Computed values

- magnesia, Ga-for-Mg substitution next to a Ga-for-Mg substitution, charge -1, spin 1/2, about C2h symmetry, nucleus: O with 5 Mg at 2.01 to 2.11 Å, 2.44 Å from the atom with the most spin, mean of 2 alike: DD-PBE0 on HSE06 geometries (remark: this charge is never the stable one) ¹⁷O Fermi contact term -62.6 MHz, anisotropic ¹⁷O hyperfine coupling constant b (A∥ = a + 2b) -7.44 MHz, ¹⁷O quadrupole coupling constant 0.24 MHz, net spin within the atom's Voronoi cell 0.052 electrons
- HZO (Pc), Co-for-Hf substitution, polar orthorhombic phase, Hf and Zr in alternate (001) planes, charge +1, spin 1, about C1 symmetry, nucleus: Co with 6 O at 1.85 to 1.95 Å, part of the defect and with the most spin: DD-PBE0 on HSE06 geometries (remark: transition-metal guests' couplings missed their lab check; a lower, rearranged state exists; the ground state is unsure; the orbital term is left out, and may be large) isotropic hyperfine coupling constant of ⁵⁹Co -79.5 MHz, anisotropic ⁵⁹Co hyperfine parameter b (A∥ = a + 2b) -69.7 MHz
- 4H-silicon carbide (P6_3mc), C self-interstitial next to a Mg-for-Si substitution, most stable geometry for each charge state: r2SCAN meta-GGA (remark: not checked against measurements) ΔV_rel (q = -2, EF = EV) 18.4 Å^3, relaxation volume in charge state -2 with the Fermi level at the conduction band minimum 17.6 Å^3, slope of defect formation energy vs. (001) biaxial tensile strain, charge state -2, Fermi level at VBM -440 meV/%, rate of change of the formation energy with uniaxial-stress tensile strain along [100], q = -2, Fermi energy at the valence band edge, lowest value over orientations -294 meV/%, max. dE_f/dε over orientations (uniaxial stress ∥ [100], tensile ε > 0, q = -2, EF = E_VBM) -117 meV/%
- In-Ga-O in the amorphous phase (In:Ga at. ratio 3:1), O atom (bonded to 3 In and 1 Ga; 3.49 Å from the defect) at an O vacancy (charge 0; the missing O was bonded to 4 In; nearest metals In at 1.5 Å, In at 2.2 Å, In at 2.2 Å, In at 2.5 Å and In at 3.7 Å): r2SCAN meta-GGA (remark: not checked against measurements; a learned potential made the glass; with the core hole its sign may differ) initial-state oxygen 1s core-electron binding energy minus its mean value in the film without defects 0.34 eV, initial-state O 1s core-level binding energy shift relative to the same atom in the defect-free structure 0.12 eV
- Ga-Zn-O in the amorphous phase (Ga:Zn at. ratio 1:2), O atom (bonded to 1 Ga and 3 Zn; to 1 Ga and 2 Zn without the defect; 3.87 Å from the defect) at interstitial H (charge -1; as a hydroxyl; nearest metals Zn at 2.4 Å, Zn at 2.5 Å, Zn at 2.6 Å, Zn at 2.6 Å and Ga at 3.2 Å): HSE06 on r²SCAN geometries (remark: such values missed their lab check; a learned potential made the glass; metals trap two of the electrons, and in HSE06 such forms are almost never as stable as charge +1; includes a lasting rearrangement of the glass) C_Q(¹⁷O) -2.62 MHz
- In-Zn-O in the amorphous phase (In:Zn at. ratio 1:3), Zn atom (bonded to 4 O; 3.19 Å from the defect) at an O vacancy holding one H (charge +1; as H on metal; the missing O was bonded to 2 In and 2 Zn; nearest metals Zn at 1.9 Å, Zn at 2.2 Å, In at 2.4 Å, In at 2.4 Å and Zn at 3.1 Å): r2SCAN meta-GGA (remark: not checked against measurements; a learned potential made the glass; without the cell's charged background, about 0.2 eV higher per unit of positive charge; with the core hole its sign may differ) initial-state zinc 1s core-electron binding energy minus its mean value in the film without defects 0.22 eV, initial-state Zn 1s core-level binding energy shift relative to the same atom in the defect-free structure 0.06 eV
- hydroxylated α-Al2O3(0001), with 15.3 bridging OH per nm², band of the symmetric Hf-O stretch of O bonded to C and Hf (mixed with the motion of the slab's own bonds; one mode per cell) at the reacting site after the step O-H* + Hf(OMe)4 → O-Hf(OMe)3* + MeOH, 1.4 nm² cell: r²SCAN+rVV10 (remark: the product may have lower forms; less sure, as it couples to atoms that were held) assigned motion's contribution to the vibrational band 44 %
- WCl5* on bixbyite Y2O3(111) fluorinated with 3.1 bridging F per nm², molecular adsorbate, areal density 0.52 nm⁻²: RPBE-D3//r²SCAN+rVV10 (remark: not checked against measurements) binding energy to the surface (negative if bound) -2.73 eV
- the reaction Ir(acac)(CO)2* → Ir(CO)2* + acac* on Ir(111) precovered with 5.0 C2H5 per nm², 1.61 nm² cell, acac: acetylacetonate: RPBE//rev-vdW-DF2 (remark: DFT didn't follow the whole path; the reactant is unbound in this method, so this means little) reaction barrier measured from the adsorbed reactant 4.12 eV
- InAlP2 (P-4m2), Cr on Al's site: HSE06 hybrid DFT (remark: a charge may not be stable; this method missed its lab check) lowest stable charge state q -2 e
- V2AlC (P63/mmc), Ti migration by the vacancy mechanism, on Al's site, paired with a vacancy of Al: r2SCAN meta-GGA μ(Ti) in the lowest-energy state 0 Bohr magnetons, defect relaxation volume in the ground state 1.1 Å^3, minimum Ti-V distance in the ground state 2.73 angstrom, minimum Ti-Al distance in the ground state 2.87 angstrom
- Mo(111) with subsurface interstitial F, weakest-bound F at 9.7 atoms/nm² (5/cell), most stable subsurface site at depth ≤ 2.15 Å, others still adsorbed: rev-vdW-DF2 (remark: metastable, as a structure with another adatom moved lies lower) perpendicular height of fluorine measured from the outermost atoms of the clean surface -2.56 angstrom, nearest-neighbor F–Mo distance 2.07 angstrom, distance d_F–F to the nearest neighbouring F of the overlayer 4.22 angstrom, net charge on fluorine (Bader partitioning) -0.81 e
- silicon dioxide, O knock-on, α-quartz type, 2-fold Si coordination, 180 atoms per supercell, 0 K, a single 51.4 eV knock-on event about 3° off the compression direction of one of the atom's bonds, at 3° to the vector to a bonded atom and 71° to the c axis, aimed 0.1 Å wide of the Si atom 1.6 Å downrange: RPBE on r²SCAN geometries (remark: not checked against measurements; the pseudopotentials are a few % off in the closest collision) trajectory's peak potential energy above that of the defect-free crystal 35.22 eV
- Ga3AlP4 (P-43m), Sr-for-Al substitution, ordered alloy, under the most favorable growth conditions for the defect, Δμ_Sr = -2.39 eV and Δμ_Al = -1.25 eV relative to the elemental phases: r²SCAN with HSE06 band edges (remark: not converged with the cell's size; the defect may not keep this charge in a larger cell; not checked against measurements) formation energy at the VBM for charge state +2 4.14 eV
- Y interstitial in a-W2C, seeded in the largest open-volume sites and relaxed, site-averaged: PBEsol on r²SCAN geometries (remark: the same calculation in r2SCAN missed its lab check; a learned potential made the glass; other atoms move most in some hops; single hops understate the barrier to diffusion) energy barrier of the most facile single hop 3.32 eV, solution energy at the saddle point of the lowest-barrier hop, relative to bulk Y 3.43 eV
- the reaction CH3CH2I* → CH3CHI* + H* on Ru(0001) precovered with 1.9 chd per nm², 1.59 nm² cell, chd: 1,3-cyclohexadiene: RPBE//rev-vdW-DF2 (remark: only an estimate, as no saddle converged; the clean surface's cell may differ in width; the clean surface's value is doubtful; further bonds break past the saddle; the top lies below the separated reactants or products) transition-state destabilisation relative to the clean surface, both energies referenced to the gas (positive = less stable) 0.75 eV
- bare Cu(111), band of the Mo-C stretch of C bonded to Mo and O (one mode per cell) at the reacting site after the step Mo(CO)6 → Mo(CO)5* + CO*, 0.9 nm² cell: r²SCAN+rVV10 (remark: such values missed their lab check in r2SCAN+rVV10; the product may have lower forms) harmonic normal-mode frequency 406 cm⁻¹
- aminated monoclinic HfO2(001), with 3.8 bridging NH2 and 3.8 bridging OH per nm², band of the wag of NH2 bonded to two Hf (mixed with the Mo-O stretch of O bonded to Hf and Mo; one mode per cell) at the reacting site after the step N-H* + MoO2Cl2 → N-MoO2Cl* + HCl, 1.1 nm² cell: rev-vdW-DF2 (remark: such values missed their lab check in r2SCAN+rVV10; the product may have lower forms) harmonic normal-mode frequency 763 cm⁻¹
- In-Zn-O in the amorphous phase (In:Zn at. ratio 2:1), O atom (bonded to 3 In and 1 Zn; 3.80 Å from the defect) at an O vacancy with one H 2.5 Å away (charge -1; as H on metal; the missing O was bonded to 4 In; the metals nearest to the vacant site are In at 1.6 Å, In at 1.9 Å, In at 2.4 Å, In at 2.6 Å and Zn at 3.6 Å): r2SCAN meta-GGA (remark: such values missed their lab check; a learned potential made the glass; it may ionize in a larger cell; metals trap two of the electrons, and in HSE06 such forms are almost never as stable as charge +1; the sign means little, as η is near 1) C_Q(¹⁷O) 2.61 MHz, quadrupolar asymmetry 0.98
- zirconium monocarbide (Fm-3m), under uniaxial tension along [110], all other stress components relaxed: r2SCAN meta-GGA (remark: past the first instability in r2SCAN) volume strain εV in tension at ε = 15% 9.4 %, volume strain εV in tension at ε = 17.5% 11.1 %, volume strain εV in tension at ε = 20% 12.8 %, volume strain εV in tension at ε = 22.5% 14.5 %, volume strain εV in tension at ε = 25% 16.2 %, volume strain εV in tension at ε = 27.5% 18.0 %
- amorphous multicomponent oxide with In, Ga and Zn cations in a mole ratio of 1:3:6, Ga atom (bonded to 3 O and 1 H; to 4 O without the defect; 1.68 Å from the defect) at an O vacancy holding two H (charge 0; as two H on metals; the missing O was bonded to 2 Ga and 1 Zn; nearest metals Ga at 1.8 Å, Ga at 1.9 Å, Zn at 2.5 Å, Ga at 2.6 Å and Zn at 3.2 Å): r2SCAN meta-GGA (remark: not checked against measurements; a learned potential made the glass; with the core hole its sign may differ) initial-state gallium 1s core-electron binding energy minus its mean value in the film without defects 0.75 eV, initial-state Ga 1s core-level binding energy shift relative to the same atom in the defect-free structure 0.68 eV
- amorphous Hf2Si2O5N2, one H2O molecule: rev-vdW-DF2 on r²SCAN+rVV10 geometries (remark: not checked against measurements; a learned potential made the glass; for the intact gas, which may also react with the glass; may be too low, as a cell with no path isn't counted; in some cells the gas reacts beyond the saddle, or a lower path may be missing) activation energy for permeation, from the gas phase to the top of the easiest path through the glass (median of 4 cells) 1.86 eV, activation energy for diffusion, from the most stable site to the top of the easiest path through the glass (median of 4 cells) 2.75 eV
- tetragonal BTO, Ca-for-Ba substitution: HSE06 hybrid DFT (remark: the perfect host is probably unstable at 0 K; the carriers may be the host's own; a charge may not be stable) highest stable charge state 2 e
- WO3 (P21/c), Ir on W's site: DD-RSH-CAM shortest Ir–O bond length, q = -1 1.74 angstrom, Ir off-site displacement, q = -1 0.20 angstrom, shortest Ir–O bond length, q = -3 1.93 angstrom, Ir off-site displacement, q = -3 0.20 angstrom